{"compound": "a-Ga-Zn-O (cation ratio Ga:Zn = 5:1)", "system": "O atom (bonded to 3 Ga; 2.40 Å from the defect) at an O vacancy (charge +2; the missing O was bonded to 3 Ga and 1 Zn; nearest metals Ga at 1.9 Å, Zn at 2.4 Å, Ga at 2.4 Å, Ga at 2.5 Å and Ga at 3.2 Å)", "method": "HSE06 on r2SCAN geometries", "remark": "such values missed their lab check; a learned potential made the glass", "NQCC C_Q for ¹⁷O [MHz]": 6.71}
{"compound": "aluminum", "space_group": "Fm-3m", "system": "under uniaxial tension along [211], all other stress components relaxed", "method": "RPBE", "remark": "the same calculation in r2SCAN missed its lab check; in r2SCAN an instability sets in before the peak", "tensile σ_ideal (first true-stress peak) [GPa]": 6.53}
{"compound": "rock salt magnesia", "system": "Co_Mg", "method": "r2SCAN with HSE06 band edges", "remark": "this method missed its lab check", "most positive stable charge state [e]": 2, "lowest stable charge state [e]": -1}
{"compound": "hydroxylated monoclinic HfO2(-111) slab with a terminal OH density of 2.3 nm⁻² and a bridging OH density of 2.3 nm⁻²", "system": "MoO2Cl2 adsorbed, 1.31 nm² surface unit cell", "method": "optB88-vdW//r2SCAN+rVV10", "remark": "not checked against measurements", "molecular adsorption energy, E(surface + molecule) − E(surface) − E(molecule) [eV]": -2.06}